Simulation summary

Calculations on a freestanding ZrO2 membrane with (110) faces and 2 cation layers, derived from the centrosymmetric Pbcn polymorph (hkl relative to a 5.0 Å × 5.6 Å × 5.2 Å cell, unpassivated, symmetry enforced) with r2SCAN on r2SCAN+rVV10 geometries (remark: not checked against measurements) yield a bulk energy of the parent phase with respect to monoclinic P21/c bulk of 125.9 meV per cation.

Calculations on a free-standing (100) slab of tetragonal (P42/nmc) Hf0.5Zr0.5O2 with 8 cation layers (indexing cell 3.6 × 3.6 × 5.2 Å, alternate-plane Hf/Zr order, substitution per face: 2 × (2 F for one O) per 37 Å²) with r2SCAN+rVV10 (remark: not checked against measurements) yield a bulk energy of the parent phase with respect to monoclinic P21/c bulk of 94.5 meV per cation.

With one-shot HSE06 on r2SCAN+rVV10 orbitals and geometries, we obtain for a substrate-free HfO2 film with a thickness of 5 cation layers, cut parallel to the (111) plane of the polar Pca21 crystal (polar c axis, coverage of 3 NH3 per 45 Å² on each face) (remark: not checked against measurements) a bulk energy of the parent phase with respect to monoclinic P21/c bulk of 71.9 meV per cation.